Calculated properties

Crystal	Space group	Case	Theory	Remark	Result
Cs$_{2}$GeClBr$_{3}$	Immm	-1% (001) biaxial strain	SCAN+rVV10	-	theoretical band gap 1.29 eV
Fe$_{2}$Lu$_{2}$O$_{3}$Se$_{2}$	I4/mmm	-	PBEsol	-	mass density 8.439 g/cm3; average distance from each atom to its closest neighbor 2.192 Å; a 3.798 Å; c lattice constant 18.21 Å; average distance from the Lu site to its 4 nearest neighbors 2.185 Å
SbGaF6	R-3	-	MN15-L	-	CBM effective mass 0.64 m0
molybdenum chromium carbide (Mo$_{2}$Cr$_{2}$C$_{3}$)	C2/m	-0.75% strain applied along the [010] axis	r²SCAN	-	longest C bond length in the first coordination shell 2.180 Å; strain averaged over the two transverse directions 0.173 %
TiTa2NbS8	P2/m	+5.4% shear strain between [100] and [001]	optB88-vdW	-	density of electronic states g(E) within roughly 0.4 eV on either side of the Fermi level 0.496 states/eV per atom
lead tin sulfide (Pb$_{2}$SnS$_{3}$)	Immm	relaxed from Immm	SOGGA	-	atomic volume 24.6 A^3/atom
NiIrGe$_{2}$Si$_{2}$	R$\bar{3}$m	-	TPSS	doubtful: it includes the strain energy of another functional's geometry	E$_{f}$ -0.23 eV atom⁻¹
RhC$_{6}$N$_{6}$H$_{3}$	P$\bar{3}$1m	-	PBEsol	-	atomic volume 13.7 A^3/atom
niobium vanadium fluoride (NbVF$_{6}$)	I4/mmm	-1% (110) biaxial strain	PBEsol	-	a 5.623 Å; c lattice constant 7.849 Å; mass density 3.451 g/cm3; average distance from each atom to its closest neighbor 1.973 Å; minimum first-shell distance around Nb 1.964 Å; longest Nb bond length in the first coordination shell 2.002 Å
lanthanum scandium oxide (La$_{2}$ScO$_{2}$)	I4/mmm	-	r²SCAN	-	E$_{f}$ -2.16 eV atom⁻¹
Pt$_{3}$Fe$_{4}$ intermetallic	I4/mmm	-	MACE-MPA-0 (machine-learned potential)	-	atomic volume 13.8 A^3/atom
Sm$_{4}$SbSe$_{3}$	I4/mmm	-3% (001) biaxial strain	PBEsol	-	net magnetic moment μ 2.86 Bohr magnetons per atom